the gas-phase reaction SiH3Cl + H2O → SiH3(OH) + HCl was studied in CCSD(T)//PBE0-D3(BJ), where its molar enthalpy of reaction, Δ_rH_m, at 298 K equals 3.2 kJ/mol.

the gas-phase reaction SiF(CH3)3 → Si(CH2)(CH3)2 + HF was studied in ωB97M-V//PBE0-D3(BJ) (remark: not checked against measurements), where its 298 K enthalpy of reaction equals 366.4 kJ/mol.

Within PW6B95-D3(BJ)//ωB97X-D3(BJ), the gas-phase ligand exchange RhCl(CO)2 + Zn(C2H5)2 → Rh(C2H5)(CO)2 + Zn(C2H5)Cl (remark: not checked against measurements) is found to have a H(products) − H(reactants) at 298 K of -91.8 kJ/mol.

Within ωB97M(2)//PBE0-D3(BJ), the gas-phase reaction Rh(acac)(chd) + H2 → RhH(chd) + Hacac (acac: acetylacetonato, chd: 1,3-cyclohexadiene) (remark: not checked against measurements) is found to have a molar enthalpy of reaction, Δ_rH_m, at 298 K of 190.7 kJ/mol.